We ran diffusion Monte Carlo on cohesion (with LDA's fixed nodes, against r2SCAN) on CsICl$_{2}$ in R$\bar{3}$m and found that its DMC correction to E$_{coh}$ is 0.04 eV/atom. When ZrSiO4 in I41/amd is calculated with diffusion Monte Carlo on cohesion (with LDA's fixed nodes, against r2SCAN), the DMC correction to E$_{coh}$ is 0.08 eV/atom. When ClF$_{5}$ in Cmc2$_{1}$ is calculated with diffusion Monte Carlo on cohesion (with LDA's fixed nodes, against r2SCAN+rVV10), the DMC correction to E$_{coh}$ is -0.32 eV/atom. When zinc-blende BP is calculated with diffusion Monte Carlo on cohesion (with LDA's fixed nodes, against r2SCAN), the DMC correction to E$_{coh}$ is -0.08 eV/atom. When Sr$_{4}$As$_{2}$O in I4/mmm is calculated with diffusion Monte Carlo on cohesion (with LDA's fixed nodes, against r2SCAN+rVV10), the DMC correction to E$_{coh}$ is -0.28 eV/atom. We ran diffusion Monte Carlo on cohesion (with LDA's fixed nodes, against r2SCAN+rVV10) on AlTeI in P2$_{1}$/m and found that its DMC correction to E$_{coh}$ is -0.10 eV/atom. When CaO is calculated with diffusion Monte Carlo on cohesion (with LDA's fixed nodes, against r2SCAN), the DMC correction to E$_{coh}$ is -0.15 eV/atom. When BeB$_{2}$ in F$\bar{4}$3m is calculated with diffusion Monte Carlo on cohesion (with LDA's fixed nodes, against r2SCAN+rVV10), the DMC correction to E$_{coh}$ is -0.43 eV/atom. When ClO2F in P212121 is calculated with diffusion Monte Carlo on cohesion (with LDA's fixed nodes, against r2SCAN+rVV10), the DMC correction to E$_{coh}$ is -0.30 eV/atom. We ran diffusion Monte Carlo on cohesion (with LDA's fixed nodes, against r2SCAN+rVV10) on Be$_{2}$C in Fm$\bar{3}$m and found that its DMC correction to E$_{coh}$ is -0.41 eV/atom. When LaHCl$_{2}$ in P6$_{3}$/mmc is calculated with diffusion Monte Carlo on cohesion (with LDA's fixed nodes, against r2SCAN+rVV10), the DMC correction to E$_{coh}$ is 0.07 eV/atom. We ran diffusion Monte Carlo on cohesion (with LDA's fixed nodes, against r2SCAN+rVV10) on Ca$_{2}$SbCl in I4$_{1}$/amd and found that its DMC correction to E$_{coh}$ is -0.34 eV/atom.